First-principles data

[r²SCAN+rVV10] CaO2Y2 (space group #139), (103)-oriented surface: vacuum work function = 2.99 eV
[DFT-r2SCAN] CeGe2Pd2 (space group #139), (103)-oriented surface: vacuum work function = 4.02 eV
[DFT-r2SCAN] Fe2Mn3 (space group #166), (10-17)-oriented surface: vacuum work function = 3.90 eV
[DFT-r2SCAN] AlGeNi6 (space group #123), (113)-oriented surface: vacuum work function = 4.67 eV
[DFT-r2SCAN] Cu13Ge2 (space group #2), (113)-oriented surface: vacuum work function = 4.82 eV
[DFT-r2SCAN] WAlB (space group Cmcm), (111) surface: vacuum work function = 4.41 eV
[DFT-r2SCAN] Al2B2Mn3 (space group #65), (061)-oriented surface: vacuum work function = 4.59 eV
[DFT-r2SCAN] full-Heusler Pd2ScSn, (110)-oriented surface: vacuum work function = 4.01 eV